Calculated properties

* clean Mo(110) surface, reaction [CHO2]* + Mo(CO)6 → [CHO2]Mo(CO)5* + CO at a full inhibitor layer of HCOOH (bound by HCOOH → CHO2* + ½ H2; 7.2 per nm²), at a gas pressure of 10 Pa, in a 1.54 nm² simulation cell: transition-state theory on rev-vdW-DF2//r2SCAN+rVV10 (remark: not checked against measurements; with estimated vibrations) log10 of the net rate per site in s⁻¹ at 150 °C, ignoring competing reactions -19.1, log10 of the net rate per site in s⁻¹ at 250 °C, ignoring competing reactions -16.1, log10 of the net rate per site in s⁻¹ at 350 °C, ignoring competing reactions -14.1
* AlHF2(ads) → AlF2(ads) + H(ads) on Al-terminated Al3Ta(110): harmonic transition-state theory on rev-vdW-DF2 (remark: this method missed its lab check on barriers) log10(k1/s⁻¹), forward step, T = 200 °C 5.9, log10(k1/s⁻¹), forward step, T = 300 °C 7.3, log10(k1/s⁻¹), forward step, T = 400 °C 8.3, log10 of the reaction probability per gas-surface collision at 300 °C 0.0